Q: What does transition-state theory on rev-vdW-DF2//r2SCAN+rVV10 (no better than guessing on published processes) give for the initial uptake of HfCl4 after the inhibitor butylphosphonic acid (100 Pa; a layer with a one-molecule gap in each cell wherever it stays) on clean ruthenium (0001) versus OH-terminated amorphous HfO2 (6.7 OH/nm²) (precursor at 10 Pa) (remark: this method missed its lab check on sticking probabilities; first steps on ideal surfaces, not a film's selectivity; one patch of a glass that a learned potential made; this approach missed its lab check on selectivity; uptake on HfO2 may be too high; uptake on Ru(0001) is rough)?
A: The log10[uptake rate on Ru(0001) / uptake rate on HfO2] at 150 °C is -23.7 and the log10[uptake rate on Ru(0001) / uptake rate on HfO2] at 250 °C is -19.8.